Compound; Space group; Case; Theory; εzz (z normal to the (0001) plane) [%]
wurtzite AlN; P63mc, hexagonal; (0001)-plane biaxial strain: -0.8%; LDA; 0.488
AlGa4PAs4; R3m, rhombohedral; (0001)-plane biaxial strain: +1%; PBEsol; -0.472
ZnCd5S6; P3m1, trigonal; (0001)-plane biaxial strain: +0.5%; PBEsol; -0.434
Sn2SSe3; P3m1, trigonal; (0001)-plane biaxial strain: -0.75%; PBE+D3(BJ); 0.780